DFT results

LAK on r2SCAN geometries run on low-density a-InGaZnO4 (ρ = 5.53 g/cm³), H atom (neighbours Zn at 1.66 Å (which has 3 O), Ga at 1.67 Å (3 O); nearest O at 2.80 and 2.83 Å) at an O vacancy holding one H (charge +1; as H on metal; the missing O was bonded to 1 Ga and 2 Zn; nearest metals Ga at 1.7 Å, Zn at 2.0 Å, Ga at 3.0 Å, Zn at 3.1 Å and Ga at 3.7 Å) (remark: such values missed their lab check, which had only other elements; a learned potential made the glass) finished: ²H C_Q = 0.079 MHz, asymmetry parameter η of the electric field gradient tensor = 0.33
LDA on r2SCAN+rVV10 geometries run on unsupported 8-cation-layer slab model of the (110) surface of cubic fluorite CeO2 (Fm-3m), with 1 NH3 taken up on each face per 42 Å² cell (remark: not checked against measurements) finished: surface energy γ (mean of both faces, relative to the crystal and free NH3 at 0 K) = 0.96 J m-2, energy relative to the bulk cubic (fluorite, Fm-3m) phase and free NH3 at 0 K = 311.3 meV per cation, total-energy change on adsorption per NH3 added to the pristine slab (negative if stabilizing) = -0.995 eV
r2SCAN-D4/SMD//B3LYP-D4 run on aqueous reaction H2O + Si(OH)3(C(SiH3)3) → Si(OH)4 + SiH3(CH(SiH3)2), undissociated molecules at 1 mol/L in pure water, no explicit solvent (remark: checked against only a few measurements) finished: free energy of reaction ΔGr (T = 25 °C) = -92.1 kJ/mol
HSE06+rVV10 on r2SCAN+rVV10 geometries run on single Na atom on freestanding 1H-WSe2 monolayer with an Se divacancy formed by removing the top and bottom Se atoms of one column (remark: not checked against measurements) finished: out-of-plane migration barrier through the layer from the landing site = 4.84 eV
PBEsol (partly with r2SCAN force constants) + T-matrix and Boltzmann transport run on wurtzite GaN in P63mc, Rh on Ga's site, charge +2, no free-carrier scattering, 1e20 defects/cm³ (remark: the same calculation in r2SCAN missed its lab check on dopants that give free carriers; the defect's scattering is probably a little low; from a small supercell, whose images affect the defect strongly) finished: mode-averaged phonon-defect scattering rate at ν = 1 THz = 0.037 ns⁻¹, mode-averaged phonon-defect scattering rate at ν = 1.5 THz = 0.24 ns⁻¹, mode-averaged phonon-defect scattering rate at ν = 2 THz = 1.1 ns⁻¹, mode-averaged phonon-defect scattering rate at ν = 3 THz = 39 ns⁻¹, mode-averaged phonon-defect scattering rate at ν = 4 THz = 68 ns⁻¹, mode-averaged phonon-defect scattering rate at ν = 6 THz = 53 ns⁻¹
PBE0-D3(BJ)//ωB97X-D3(BJ) run on dipolar dissociation (DD) channel e⁻ + VO(OH) → [OH]⁻ + [VO]⁺ + e⁻ (gas phase) (remark: not checked against measurements) finished: 0 K thermochemical threshold energy = 10.14 eV
optB88-vdW//rev-vdW-DF2 run on CHCF2(ads) → CCF2(ads) + H(ads) on the Ir(111) surface (remark: the same calculation in rev-vdW-DF2 missed its lab check) finished: energy barrier for the surface reaction from the adsorbed initial state = 0.53 eV
optB88-vdW//rev-vdW-DF2 run on SiF4 on the Si-precovered (7.3 atoms nm⁻²), Si-terminated tetragonal MoSi2(112) surface, 1.24 nm² cell (remark: the same calculation in rev-vdW-DF2 missed its lab check on clean surfaces; the search may have missed a lower arrangement of the layer) finished: ΔE_ads (negative for stable adsorption) = -0.35 eV, adsorption energy penalty vs. the clean surface (positive = weaker binding) = -0.06 eV
r2SCAN+rVV10//rev-vdW-DF2 run on AlH2 adsorbed on W(110) (remark: the same calculation in rev-vdW-DF2 missed its lab check; some starts fell apart, so it may be short-lived) finished: energy of formation from Al(s) and H2(g) = -1.75 eV
ωB97X-D3(BJ) run on the transition state of the gas-phase silylation RhCl(CO)2 + Si2Cl6 → Rh(SiCl3)(CO)2 + SiCl4, singlet path, step 2 of 2 finished: imaginary frequency ν‡ (absolute value) = 67 cm^-1, length of the additional Rh-Si bond between the two reactants = 2.67 Å, Mayer bond order of the additional Rh–Si bond between the two reactants = 0.37, q_Hirshfeld (first reactant fragment) = 0.16 e
PBEsol ΔSCF on HSE06 geometries run on SiO2 on the polar faces of 4H-SiC, Si atom (bonded to 1 N at 1.67 Å and 3 C at 1.89 to 1.90 Å; bonded to the added N; 5.7 Å into the 4H-SiC from the interface at the Si face (0001) of 4H-SiC) at a C vacancy with 3 N in place of 3 Si beside it (charge -3; 3.8 Å into the 4H-SiC from the interface at the Si face (0001) of 4H-SiC) in a stack (remark: atoms' shifts narrowly missed their lab check; one small model of the interface; includes a wider rearrangement of the stack; atoms move off their sites; the frozen core made Si's shifts 12% too large in test molecules) finished: ΔEB(Si 2p) relative to the mean EB inside the 4H-SiC without the defect = -0.85 eV, initial-state contribution to the Si 2p core-level shift relative to the mean line position inside defect-free 4H-SiC = -0.92 eV, core-hole screening component of the silicon 2p XPS shift from the mean peak position inside the 4H-SiC without the defect = 0.07 eV
rev-vdW-DF2 run on Nb substituting for one Si atom at a depth of 3.0 Å in Co/Si-terminated CoSi(100) (remark: this method missed its lab check on pure metals) finished: segregation energy E_seg with respect to the same type of site at a depth of 4.4 Å (negative if this site is favoured) = -0.08 eV
PBEsol + dilute-defect thermodynamics with r2SCAN vibrations run on LiAl3 in Pm-3m, #221, native Al interstitial, in an open site, not as a dumbbell, lowest such form found (remark: not checked against measurements) finished: lg cd at thermal equilibrium, 400 °C, stoichiometric material, cd per lattice site = -17.7, lg cd at thermal equilibrium, 400 °C, +0.2 at.% Al off stoichiometry, cd per lattice site = -17.7, lg cd at thermal equilibrium, 400 °C, +0.2 at.% Li off stoichiometry, cd per lattice site = -17.8
CCSD(T)//ωB97X-D3(BJ) run on gas-phase dissociative electron attachment e⁻ + Si(nPr)F3 → Si(nPr)F2 + F⁻ (remark: not checked against measurements) finished: 0 K thermochemical threshold energy = 3.77 eV
ωB97M-V//ωB97X-D3(BJ) run on gaseous Ta(iPr)F4, name: tetrafluoro(isopropyl)tantalum finished: ΔE_relax (cation, neutral geometry → cation geometry) = -1.41 eV, energy of the optimised anion relative to the vertically formed anion = -0.59 eV
RPBE ΔSCF on r2SCAN+rVV10 geometries run on TiN(100) (clean surface), Hf atom (bonded to 4 Br, and to N of the surface) of intact adsorbed HfBr4, coverage 0.86 per nm² (remark: its lab check passed, but had no case like this; its calibration, in a metal, may not carry over; less sure for a transition metal in a compound) finished: Hf 4f7/2 binding energy (referenced to the Fermi level, calibrated to one measured line) = 15.75 eV
transition-state theory on rev-vdW-DF2//r2SCAN+rVV10 run on bare Ru(0001), reaction Ta(NMe2)5 → Ta(NMe2)4* + NMe2* (Ta(NMe2)5 = pentakis(dimethylamido)tantalum) at a full inhibitor layer of bis(dimethylamino)dimethylsilane (bound by SiMe2(NMe2)2 → SiC6H17N2* + ½ H2; 1.9 per nm²), less one molecule per cell,, 1.57 nm² cell, gas at 10 Pa (remark: not checked against measurements; an unconfirmed saddle; the inhibitors move aside, over an unknown barrier; the product can fall back, so it assumes a further step that takes 1 s; with estimated vibrations) finished: lg(r_net / s⁻¹) per site, competing pathways excluded, T = 150 °C = -8.6, lg(r_net / s⁻¹) per site, competing pathways excluded, T = 250 °C = -10.0, lg(r_net / s⁻¹) per site, competing pathways excluded, T = 350 °C = -11.5
PBEsol on HSE06 geometries run on diamond cubic Si in Fd-3m, #227, Se substitutional, charge +1, spin 1/2, about Td symmetry, nucleus: Si with 4 Si at 2.36 Å, 4.5 Å from the atom with the most spin, mean of 6 alike (remark: the isotropic part lacks core polarization) finished: Si-29 contact hyperfine constant = -6.70 MHz, ²⁹Si dipolar hyperfine coupling T (A∥ = a_iso + 2T) = 0.06 MHz
PBEsol on r2SCAN+rVV10 geometries run on freestanding (100)-oriented ZrO2 thin film 6 cation layers thick, cut from the ferroelectric orthorhombic Pca2_1 phase, polar axis c, with 1 × (O added as a peroxide) on each face per 26 Å² cell (remark: not checked against measurements; it may have no barrier to the lower form; only metastable) finished: surface energy γ (mean of both faces, relative to the crystal and free O2 at 0 K) = 1.40 J m-2, total energy referenced to the bulk monoclinic (P21/c) crystal and isolated O2 molecules at T = 0 K = 426.2 meV per cation, peroxide formation energy per added O, referenced to the clean slab and O2 (negative = exothermic) = -0.097 eV, magnitude of the vacuum-level step across the film = 0.00 eV
rev-vdW-DF2 run on B in place of one Rh atom 5.2 Å below the Rh(110) surface, B relaxes off the site finished: vertical offset of B above the highest atoms of the clean substrate = -4.52 Å, off-centre displacement of the boron atom = 1.03 Å, shortest B–Rh distance = 2.08 Å, QTAIM charge of B = 0.29 e, maximal displacement magnitude among host atoms = 0.07 Å
r2SCAN run on amorphous ternary oxide containing gallium and zinc in a mole ratio of 1 to 5, O atom (bonded to 1 Ga and 3 Zn at 1.86 to 2.08 Å), defect-free, quenched sample 1 (remark: such values missed their lab check; a learned potential made the glass) finished: C_Q (e²qQ/h) of ¹⁷O = -2.04 MHz, asymmetry parameter η of the electric field gradient tensor = 0.81
r2SCAN run on amorphous multicomponent oxide with In, Ga and Zn cations in a mole ratio of 3:1:1, H atom (neighbours In at 1.82 Å (which has 4 O), In at 2.17 Å (6 O); nearest O at 2.62 and 2.66 Å) at interstitial H (charge -1; as H on metal; nearest metals In at 1.8 Å, In at 2.2 Å, Ga at 2.6 Å, In at 2.8 Å and In at 3.4 Å) (remark: such values missed their lab check, which had only other elements; a learned potential made the glass; usually not the lowest form at this charge; includes a lasting rearrangement of the glass) finished: ²H C_Q = 0.059 MHz, asymmetry parameter η of the electric field gradient tensor = 0.04
PBE0-D3(BJ) on r2SCAN+rVV10 geometries run on amorphous Al2O3, one Ne atom, at one cell's bottleneck, in a ring of 4 Al and 4 O atoms, centred 1.62 Å from the nearest atom of the undisturbed glass, closest contact Ne to O 2.19 Å (remark: not checked against measurements; a learned potential made the glass; bonds of the glass change) finished: percolation barrier for permeation through the glass, measured from the free gas = 2.96 eV, diffusion activation energy ED (maximum along the most favourable pathway through the glass, measured from the most stable site) = 2.57 eV
ωB97M-V/SMD//B3LYP-D4 run on Si–C bond cleavage in the SiC or SiCO cluster model Si(OH)3-CH2SiH3 by HF in aqueous solution, 2 further explicit waters, etchant at 1 mol/L, dissociative path (remark: this method missed its lab check; the change with temperature is unreliable) finished: largest free energy barrier at 80 °C measured from the reactants or any preceding minimum = 169.9 kJ/mol, log10 of the reaction rate per bond in 1/s from the Eyring equation at 80 °C with 1 M etchant = -12.3